compound, symmetry, case, functional, remark, result
Zr3In, I4/mmm, "Na substituting for Zr (site 1 of 2), 1 in 27", PBEsol, -, density of states within about 0.4 eV of the Fermi level 0.931 states/eV per atom
(010)-oriented Sr2Ir2CuSi3 surface, Amm2, t_film = 8.4 Å, HSE06, -, computed band gap 0.00 eV
(010)-oriented Pb4SnSe2Te3 surface, Cm, t_film = 6.7 Å, r2SCAN, -, ionization energy 4.64 eV
(110)-oriented Nb2W2Mo surface, Fmm2, t_film = 7.8 Å, r2SCAN, -, density of states within about 0.2 eV of the Fermi level 0.875 states/eV per atom
Hf4Nb2Al3C3, C2/c, "neutral interstitial hydrogen atom, 24-site supercell, all Δμ = 0 relative to the elemental phases", OFR2, doubtful: it includes the strain energy of another functional's geometry, formation energy -0.55 eV
wurtzite CdTe, P63mc, "zinc replacing cadmium, 1 out of 18", HSE06, doubtful: it includes the strain energy of another functional's geometry, substitution energy 0.04 eV
ZrCo2Zn, Fm-3m, -, optPBE-vdW, -, density of states within about 0.4 eV of the Fermi level 0.554 states/eV per atom
(010)-oriented IrGaGe2 surface, Cmcm, t_film = 12.8 Å, SevenNet-0 (machine-learned potential), -, surface energy 0.69 J/m2
(100)-oriented TaW2Mo8 surface, C2/m, t_film = 11.2 Å, PBEsol, -, density of states within about 0.2 eV of the Fermi level 0.772 states/eV per atom
ThPbBr6, P-31c, -, MACE-MPA-0 (machine-learned potential), -, formation energy -1.62 eV/atom
Zr3Ti3FeSe2, P31m, -, PBEsol, -, formation energy -0.71 eV/atom
(101)-oriented Sn4SbAs2 surface, I-42m, t_film = 15.7 Å, r2SCAN+D3(BJ), -, computed band gap 0.00 eV
TiTa5C3, R3, "neutral titanium vacancy, 36-site supercell, all Δμ = 0 relative to the elemental phases", r2SCAN, -, formation energy 5.66 eV
cubic BaSi2, -, "neutral barium vacancy, supercell size: 48 atoms, chemical potential limit: Ba-rich", PET-OMat-S+D3(BJ) (machine-learned potential), -, formation energy 2.68 eV
Ca2MoO5, C2, "(100) surface, 12.9 Å film", MGGAC, -, ionization energy 5.70 eV
SrSc4Zn5, -, "(110)-oriented slab, roughly 7 angstroms thick, using the ordered phase's crystallographic axes, outermost strontium atoms replaced by barium", r2SCAN, -, work function 3.29 eV
Mg3Y3Ir2Zn, P31m, "lanthanum replacing yttrium, 1 out of 9", r2SCAN, -, substitution energy 0.18 eV
KZnP, P63/mmc, "(11-20) surface, 8.1 Å film", r2SCAN, -, surface energy 0.58 J/m2
Ge2BiSbS2Te3, Cm, -, rev-vdW-DF2, -, formation energy -0.17 eV/atom
Ca2HgSn, Fm-3m, "cadmium replacing mercury, 1 out of 8", SG4, -, substitution energy 0.50 eV
ZrGeSSe3, Cmc21, "2D slab, 2-layer slab", SG4, -, electron affinity 4.06 eV
(10-10)-oriented 211 MAX phase Ta2AlC surface, -, t_film = 8.0 Å, PBEsol, -, surface energy 3.24 J/m2
TiV5, C2/m, "scandium replacing titanium, 1 out of 4", r2SCAN, -, substitution energy 0.87 eV
(100)-oriented YFe4As2 surface, P42/mnm, t_film = 7.1 Å, PBEsol, -, surface energy 1.88 J/m2
HfAuAl, F-43m, "neutral gold-on-aluminum antisite, 48-site supercell, all Δμ = 0 relative to the elemental phases", r2SCAN, doubtful, formation energy 1.42 eV
NbRu2Cu, P4/mmm, "neutral copper-on-niobium antisite, 32 atoms/cell", r2SCAN, -, density of states within about 0.4 eV of the Fermi level 0.958 states/eV per atom
V2FeGa, Ama2, -, r2SCAN, -, lowest optical phonon at the zone centre (negative if imaginary) 140.9 cm⁻¹
RbGeSbBr6, P312, "neutral interstitial fluorine atom, 27-site supercell, all Δμ = 0 relative to the elemental phases", AM05, doubtful: it includes the strain energy of another functional's geometry, formation energy -0.32 eV
(11-20)-oriented BaV2CoO8 surface, P-3, t_film = 7.7 Å, HSE06, -, ionization energy 7.84 eV
Zr4NiGa, I422, -, PBEsol, -, formation energy -0.40 eV/atom
MnTa2F12, -, 2D slab, r2SCAN+rVV10, -, electron affinity 3.93 eV
PtPd3Ni4, I4/mmm, -, PET-OMat-S (machine-learned potential), -, volume 13.2 Å³/atom